amorphous La2Si2O7 network, one He atom, min.-energy site, 1 cell, d(center–nearest atom) = 2.62 Å in pristine glass, min. contact d(He···O) = 2.63 Å; PBE0-D3(BJ) on r2SCAN+rVV10 geometries (remark: not checked against measurements; a learned potential made the glass); solution energy E_sol (gas-phase reference, negative = bound) 0.03 eV
PtAl2 [Fm-3m], Ta on Pt's site, rich limits set by the pure elements or spontaneous vacancies, ignoring other compounds; PBEsol on r2SCAN geometries (remark: not checked against measurements); Ta impurity formation energy in the Pt-rich limit, referenced to bulk Ta 5.03 eV; Ta impurity formation energy in the Al-rich limit, referenced to bulk Ta 2.43 eV
cubic tungsten mononitride (WN) [Pm-3m, #221], boron trapped by the nitrogen vacancy, B coordination: 6 W, incl. E_f(V_N) vs. elemental N, B source: B2H6, H2 released; DFT-r2SCAN (remark: not checked against measurements; a site further from the vacancy may bind it more); energy of solution ΔE_sol (ZPE not included) 2.95 eV; heat of solution with zero-point correction 2.65 eV
hexagonal tantalum nitride (TaN) [P-6m2, #187], Mn substituting for N; RPBE on r2SCAN geometries (remark: not checked against measurements); solution energy of Mn relative to bulk Mn and N2 7.10 eV
orthorhombic titanium monosilicide (TiSi) [Pnma, #62], interstitial Al atom; optB86b-vdW on r2SCAN geometries (remark: not checked against measurements; it pushes an atom of Si off its site); heat of solution of Al from bulk aluminum 4.10 eV
extra Mo atom in densified amorphous SiO2, q = +2, E_F = E_g/2 above the VBM, average of the lowest-energy sites of all cells; r2SCAN+rVV10 on r2SCAN geometries (remark: not checked against measurements; the glass is a bond-switching model); heat of solution relative to bulk Mo 4.48 eV; solution energy relative to an isolated Mo atom -1.51 eV
NbN [P-6m2], Cl trapped at a vacancy of N, Cl next to 6 Nb and 8 N, including the vacancy's formation, Cl taken from Cl2 gas, removed N referred to the pure element; r2SCAN+rVV10 on rescaled r2SCAN geometries (remark: not checked against measurements); energy of solution ΔE_sol (ZPE not included) 4.35 eV; dissolution energy with r2SCAN zero-point correction 4.42 eV
cubic nickel (Ni) [Fm-3m, #225], interstitial Br atom, ferromagnetic, most favourable site, Br supplied by gas-phase Br2; r2SCAN on rescaled RPBE geometries (remark: not checked against measurements; the small cell strains the interstitial, raising its energy; this functional tends to overestimate metals' moments); energy of solution ΔE_sol (ZPE not included) 6.87 eV; E_sol incl. RPBE ZPE 6.91 eV
VN [P-6m2], Ca on V's site, rich limits set by the pure elements or spontaneous vacancies, ignoring other compounds; DFT-r2SCAN (remark: not checked against measurements; a structure wasn't relaxed in its final electronic state); Ca impurity formation energy in the V-rich limit, referenced to bulk Ca 4.76 eV; Ca impurity formation energy in the N-rich limit, referenced to bulk Ca 2.05 eV
tetragonal niobium trialuminide (NbAl3) [I4/mmm, #139], Ge substituting for Al, energetically preferred site among the inequivalent ones; optB86b-vdW on r2SCAN geometries (remark: not checked against measurements); solution energy of Ge relative to bulk Ge and bulk Al 0.39 eV
orthorhombic dinickel silicide (Ni2Si) [Pnma, #62], phosphorus trapped by the silicon vacancy, P coordinated by 9 Ni, vacancy formation energy included, P referenced to P2 gas and removed Si to elemental Si; RPBE on rescaled r2SCAN geometries (remark: not checked against measurements); energy of solution ΔE_sol (ZPE not included) -0.22 eV; dissolution energy with r2SCAN zero-point correction -0.19 eV
hexagonal zirconium diboride (ZrB2) [P6/mmm, #191], Cd substituting for Zr; PBEsol on r2SCAN geometries (remark: not checked against measurements; may not be converged with the cell's size); solution energy of Cd relative to bulk Cd and bulk Zr 5.67 eV
HfB2 [P6/mmm], interstitial Sn; PBEsol on r2SCAN geometries (remark: not checked against measurements; may not be converged with the cell's size; it pushes an atom of B off its site); heat of solution of Sn from bulk tin 13.65 eV
tetragonal Ta4N3 [I4/mmm, #139], interstitial Sn atom, defect rock salt, vacancies ordered; RPBE on r2SCAN geometries (remark: not checked against measurements); heat of solution of Sn from bulk tin 8.32 eV
cubic hafnium carbide (HfC) [Fm-3m, #225], Mg substituting for Hf, chemical potentials bounded by the elemental phases or spontaneous vacancy formation, competing compounds not considered; PBEsol on r2SCAN geometries (remark: not checked against measurements); Mg impurity formation energy in the Hf-rich limit, referenced to bulk Mg 3.95 eV; Mg impurity formation energy in the C-rich limit, referenced to bulk Mg 2.74 eV
NbC [Fm-3m], Ir on C's site; RPBE on r2SCAN geometries (remark: not checked against measurements; the ideal crystal is unstable in this method); dissolution energy of Ir with bulk Ir and diamond as reference states 4.18 eV
cubic zirconium nitride (ZrN) [Fm-3m, #225], helium trapped by the zirconium vacancy, He coordinated by 6 N, vacancy formation energy included, He referenced to He gas and removed Zr to elemental Zr; r2SCAN+rVV10 on rescaled r2SCAN geometries (remark: not checked against measurements); energy of solution ΔE_sol (ZPE not included) 3.34 eV; dissolution energy with r2SCAN zero-point correction 3.42 eV
hexagonal molybdenum monocarbide (MoC) [P-6m2, #187], interstitial F atom, lowest-energy site, F referenced to gas-phase F2; RPBE on rescaled r2SCAN geometries (remark: not checked against measurements); energy of solution ΔE_sol (ZPE not included) 2.70 eV; dissolution energy with r2SCAN zero-point correction 2.75 eV
Ag_i in amorphous GeSe2, q = -1, E_F = E_g/2 above the VBM, average of the lowest-energy sites of all cells; DFT-r2SCAN (remark: not checked against measurements; a learned potential made the glass; the guest binds to a flaw of the glass in some cells); heat of solution relative to bulk Ag -0.10 eV; solution energy relative to an isolated Ag atom -2.97 eV
Rh [Fm-3m], Os on Rh's site; PBEsol on r2SCAN geometries (remark: not checked against measurements); heat of solution of Os from bulk osmium 0.04 eV
cubic aluminum (Al) [Fm-3m, #225], substitutional Si; optB86b-vdW on r2SCAN geometries (remark: not checked against measurements); heat of solution of Si from bulk silicon 0.51 eV
an extra Be atom in amorphous Ti42Si8N50, relaxed from the largest voids, mean over sites; DFT-r2SCAN (remark: not checked against measurements; a learned potential made the glass); heat of solution relative to bulk Be -0.54 eV
Ni_i in amorphous La2Si2O7, q = -1, E_F = E_g/2 above the VBM, average of the lowest-energy sites of all cells; PBEsol on r2SCAN geometries (remark: not checked against measurements; a learned potential made the glass); heat of solution relative to bulk Ni 3.52 eV; solution energy relative to an isolated Ni atom -1.94 eV
cubic iridium (Ir) [Fm-3m, #225], interstitial Ar atom, lowest-energy site, Ar coordinated by 4 Ir, relative to Ar gas; PBEsol on rescaled r2SCAN geometries (remark: not checked against measurements; the small cell strains the interstitial, raising its energy); energy of solution ΔE_sol (ZPE not included) 15.50 eV; dissolution energy with r2SCAN zero-point correction 15.58 eV
Rh_i in amorphous Ga2O3, q = +1, E_F = E_g/2 above the VBM, average of the lowest-energy sites of all cells; DD-PBE0 on r2SCAN geometries (remark: not checked against measurements; a learned potential made the glass); solution energy relative to an isolated Rh atom -4.13 eV
Ni2Al3 [P-3m1], Zr on Ni's site, rich limits set by the pure elements or spontaneous vacancies, ignoring other compounds; RPBE on r2SCAN geometries (remark: not checked against measurements); Zr impurity formation energy in the Ni-rich limit, referenced to bulk Zr 2.49 eV; Zr impurity formation energy in the Al-rich limit, referenced to bulk Zr 1.00 eV
an extra Mg atom in amorphous Na2Si2O5, charge +2, Fermi level at mid-gap, mean over cells' lowest sites; DD-PBE0 on r2SCAN geometries (remark: not checked against measurements; a learned potential made the glass); solution energy relative to an isolated Mg atom -5.62 eV
RuTi [Pm-3m], Hf on Ti's site, rich limits set by the pure elements or spontaneous vacancies, ignoring other compounds; optB86b-vdW on r2SCAN geometries (remark: not checked against measurements); Hf impurity formation energy in the Ru-rich limit, referenced to bulk Hf -1.28 eV; Hf impurity formation energy in the Ti-rich limit, referenced to bulk Hf 0.25 eV
Ir_i in amorphous SrTiO3, q = +3, E_F = E_g/2 above the VBM, average of the lowest-energy sites of all cells; PBEsol on r2SCAN geometries (remark: not checked against measurements; a learned potential made the glass); heat of solution relative to bulk Ir 2.78 eV; solution energy relative to an isolated Ir atom -5.60 eV
Ta5N6 [P63/mcm], interstitial Mo; optB86b-vdW on r2SCAN geometries (remark: not checked against measurements); heat of solution of Mo from bulk molybdenum 2.44 eV
orthorhombic iridium monosilicide (IrSi) [Pnma, #62], interstitial Na atom; RPBE on r2SCAN geometries (remark: not checked against measurements; it pushes an atom of Ir off its site); heat of solution of Na from bulk sodium 3.13 eV
vanadium interstitial in amorphous Ta2N, seeded in the largest open-volume sites and relaxed, site-averaged; RPBE on r2SCAN geometries (remark: not checked against measurements; a learned potential made the glass; the glass settled further at some sites); heat of solution relative to bulk V -0.24 eV